Formula  System  Theory  Remark  Result
a Ga dangling bond (backed by three N) near the interface of Al2SiO5 on GaN(0001)  0.9 Å into the GaN from interface 1, the Ga face, (0001), of GaN against Al2SiO5, total charge 0, reaction: Ga-H + H′2 → Ga-H′ + HH′  HSE06  one path at one site in one model; not checked against measurements  energy of the initial state with respect to a lone neutral passivated site and a free H2 molecule 1.04 eV; energy at the top of the reaction barrier, taking the isolated uncharged passivated site plus H2 in vacuum as zero 1.98 eV; final-state energy relative to the isolated neutral passivated site and gas-phase H2 1.31 eV
Si dangling bond back-bonded to three Si atoms near the HfO2/Si(001) interface  0.6 Å into the Si from interface 1, the upper (001) face of Si against HfO2, total charge 0, reaction: Si-H + H′2 → Si-H′ + HH′  RPBE  one path at one site in one model; an end point may not be fully relaxed; the same calculation in HSE06 missed its lab check  energy of the initial state with respect to a lone neutral passivated site and a free H2 molecule 0.71 eV; final-state energy relative to the isolated neutral passivated site and gas-phase H2 0.75 eV
Ge dangling bond back-bonded to three Ge atoms near the GeO2/Ge(001) interface  1.5 Å into the Ge from interface 2, total charge 0, reaction: Ge-H + H′2 → Ge-H′ + HH′  HSE06  one path at one site in one model; not checked against measurements  energy of the initial state with respect to a lone neutral passivated site and a free H2 molecule 0.31 eV; final-state energy relative to the isolated neutral passivated site and gas-phase H2 0.32 eV
threefold-coordinated Si atom with one dangling bond and three O neighbours, near the interface between SiO2 and Si(110)  4.3 Å into the amorphous SiO2 from interface 2, total charge 0, reaction: Si-H + H′2 → Si-H′ + HH′  HISS  one path at one site in one model; the same calculation in HSE06 missed its lab check  energy of the initial state with respect to a lone neutral passivated site and a free H2 molecule 0.23 eV; final-state energy relative to the isolated neutral passivated site and gas-phase H2 0.13 eV